Computed values

Formula, Symmetry, Functional, Result
Sn(SCN)2, P-1, r²SCAN+rVV10 and r²SCAN, polaron effective mass m*p (electron) 5.1 m_e; hole polaron effective mass 2.6 m_e
beta-Al2TiO5, Cmcm, DFT (r2SCAN), polaron effective mass m*p (electron) 8.6 m_e
cristobalite-type PON, I212121, DFT (r2SCAN), polaron effective mass m*p (electron) 1.1 m_e; hole polaron effective mass 4.4 m_e
La3(TeO6)(BO3), P63, DFT (r2SCAN), polaron effective mass m*p (electron) 3.0 m_e
monoclinic NaN3, -, DFT (r2SCAN), polaron effective mass m*p (electron) 4.2 m_e
LaCuO3, Pbcm, DFT (r2SCAN), polaron effective mass m*p (electron) 5.4 m_e
alpha-La2WO6, -, DFT (r2SCAN), polaron effective mass m*p (electron) 4.4 m_e
BiSbS3, C2/m, r²SCAN+rVV10 and r²SCAN, polaron effective mass m*p (electron) 1.2 m_e
orthorhombic CaHfO3, Pnma, DFT (r2SCAN), polaron effective mass m*p (electron) 1.8 m_e
beta-FeP4, C2/c, DFT (r2SCAN), polaron effective mass m*p (electron) 0.97 m_e
Pb2(SO4)F2, C2/c, DFT (r2SCAN), polaron effective mass m*p (electron) 3.0 m_e
Pb2WO5, C2/m, DFT (r2SCAN), polaron effective mass m*p (electron) 3.1 m_e
YB3O6, Ibam, DFT (r2SCAN), polaron effective mass m*p (electron) 2.3 m_e
MgAs4, P41212, DFT (r2SCAN), polaron effective mass m*p (electron) 1.5 m_e
YScW2N6, C2/c, DFT (r2SCAN), polaron effective mass m*p (electron) 1.8 m_e; hole polaron effective mass 1.4 m_e
high-temperature GeS2, -, r²SCAN+rVV10 and r²SCAN, polaron effective mass m*p (electron) 1.1 m_e
Pb2SiS4, P21/c, DFT (r2SCAN), polaron effective mass m*p (electron) 1.4 m_e
ZnRhF5, C2/c, DFT (r2SCAN), polaron effective mass m*p (electron) 4.7 m_e
CaBiS2F, P4/nmm, r²SCAN+rVV10 and r²SCAN, polaron effective mass m*p (electron) 0.24 m_e
La2P3N7, C2/c, DFT (r2SCAN), polaron effective mass m*p (electron) 2.6 m_e
Ge(TeO3)2, P21/c, DFT (r2SCAN), polaron effective mass m*p (electron) 4.6 m_e; hole Fröhlich coupling constant 4.15; polaron binding energy for holes 269 meV
RbY(TeO3)2, Pnma, DFT (r2SCAN), polaron effective mass m*p (electron) 6.5 m_e
CN, Pnnm, DFT (r2SCAN), polaron effective mass m*p (electron) 1.1 m_e
Ca3Ti2O7, Imm2, DFT (r2SCAN), polaron effective mass m*p (electron) 2.7 m_e; hole polaron effective mass 4.2 m_e
ErPS, Pnma, DFT (r2SCAN), polaron effective mass m*p (electron) 0.31 m_e
Tl3NbS4, I-43m, r²SCAN+rVV10 and r²SCAN, polaron effective mass m*p (electron) 2.6 m_e
Ba2GaNbO6, Fm-3m, DFT (r2SCAN), polaron effective mass m*p (electron) 6.9 m_e
CsSbS2, P21/c, r²SCAN+rVV10 and r²SCAN, polaron effective mass m*p (electron) 1.7 m_e
gamma-P3N5, Imm2, DFT (r2SCAN), polaron effective mass m*p (electron) 1.4 m_e
BaSr2Y6O12, P-6, DFT (r2SCAN), polaron effective mass m*p (electron) 2.6 m_e
AgPtF5, C2/c, DFT (r2SCAN), polaron effective mass m*p (electron) 9.8 m_e
Zn2VIO7, Pc, DFT (r2SCAN), polaron effective mass m*p (electron) 6.4 m_e